compound	system	method	remark	directionally averaged hole effective mass (harmonic mean) [m_e]
PbFCl-type BrFSr	uniaxially strained by -1% along [110]	r²SCAN	doubtful	1.245